Calculated properties

[DFT (LDA)] Ni2Ge (P63/mmc, no. 194) (remark: without LO-TO splitting): top optical phonon = 312 cm⁻¹
[DFT-PBEsol] HfCd6O8 (Fm-3m, no. 225): volume = 13.6 Å³ per atom